Q: What does GGA-PBEsol give for VMoTe₂ in P3̄m1 (on the lattice of VMoSe2) (remark: doubtful)?
A: The electronic density of states near the Fermi level (within about 0.2 eV) is 0.675 states/eV per atom and the average vF is 4.304 10⁵ m/s.

Q: What does HSE06@PBE give for GaAl₄P₅ in Imm2 (at 1 GPa)?
A: The theoretical band-gap energy is 2.3 eV.

Q: What does GGA-PBE give for Ta₃S₄ in C2/m?
A: The electronic density of states near the Fermi level (within about 0.2 eV) is 0.422 states/eV per atom.

Task: estimate the GFN1-xTB (tight binding) result for W₄S₅Se₃ in P3m1 (-1% biaxial strain in the (0001) plane).
Answer: directionally averaged hole effective mass (harmonic mean) 0.783 m₀, strain energy 2.538 meV/atom and avg. in-plane stress (+ = tension) -2.331 GPa

Q: What does r²SCAN give for Sr₂Ca₂As₂O in Cmm2 (+1% biaxial strain in the (100) plane)?
A: The directionally averaged hole effective mass (harmonic mean) is 0.413 m₀, the strain energy is 1.664 meV/atom and the avg. in-plane stress (+ = tension) is 1.114 GPa.

Q: What does GGA-PBEsol give for TiWN₂ in P6̄m2 (P-6m2 order with 8% unlike pairs)?
A: The electronic density of states near the Fermi level (within about 0.4 eV) is 0.541 states/eV per atom.

Task: estimate the LDA result for In₂Cu in I4/mcm (at 20 GPa).
Answer: electronic density of states near the Fermi level (within about 0.2 eV) 0.311 states/eV per atom

Q: What does PET-MAD-S 1.6 (machine-learned potential) give for δ-WN (+1.2% uniaxial strain along [1-100])?
A: The wavenumber of the lowest-lying optical phonon at the Brillouin zone centre (negative if imaginary) is 398.5 cm-1.